First-principles data

the trigonal Ga2BaGe2 (10-11) surface in #164 (film 6.7 angstroms in thickness) was studied in r2SCAN, where its density of states within about 0.2 eV of the Fermi level equals 0.108 states/eV per atom. the orthorhombic Cu3Ba2O5 (010) surface in #71 (film 3.9 angstroms in thickness) was studied in HSE06, where its density of states within about 0.2 eV of the Fermi level equals 0.171 states/eV per atom. the hexagonal vanadium(II) sulfide (11-20) surface in #187 (film 10.9 angstroms in thickness) was studied in r2SCAN (remark: doubtful), where its density of states within about 0.2 eV of the Fermi level equals 0.451 states/eV per atom, its spin polarisation near the Fermi level equals -8.63 % and its largest spin moment on one atom equals 2.004 μB. Within LDA, the (110) surface of La2IrPd in Fm-3m (10.1 Å film) (remark: doubtful) is found to have a density of states within about 0.2 eV of the Fermi level of 0.603 states/eV per atom. Within PBEsol, the tetragonal SnIr2U2 (100) surface in #127 (film 7.6 angstroms in thickness) is found to have a density of states within about 0.2 eV of the Fermi level of 2.222 states/eV per atom, a spin polarisation near the Fermi level of 64.51 % and a largest spin moment on one atom of 1.801 μB. the orthorhombic CoNbB2 (010) surface in #62 (film 6.3 angstroms in thickness) was studied in LDA, where its density of states within about 0.2 eV of the Fermi level equals 0.633 states/eV per atom. the Z-phase CrTaN (100) surface in #129 (film 12.0 angstroms in thickness) was studied in PBEsol, where its density of states within about 0.2 eV of the Fermi level equals 0.529 states/eV per atom. Within BEEF-vdW, the hexagonal InZnSc (11-20) surface in #186 (film 8.9 angstroms in thickness) is found to have a density of states within about 0.2 eV of the Fermi level of 0.805 states/eV per atom. The (111) surface of ZrCd3 in Pm-3m (12.5 Å film) was studied in PBEsol, where its density of states within about 0.2 eV of the Fermi level equals 0.880 states/eV per atom. Within r²SCAN+rVV10, monoclinic Bi2In6Au in #10 is found to have a density of states within about 0.2 eV of the Fermi level of 0.408 states/eV per atom. Within PBEsol, the cubic AlZnY2 (110) surface in #225 (film 10.0 angstroms in thickness) is found to have a density of states within about 0.2 eV of the Fermi level of 0.904 states/eV per atom. Within r2SCAN, a film with its surfaces parallel to the (001) planes of AlY3Se2 (~13 Å thick, indexed on the ordered crystal's axes, outermost Y replaced by Sc) is found to have a density of states within about 0.2 eV of the Fermi level of 0.218 states/eV per atom.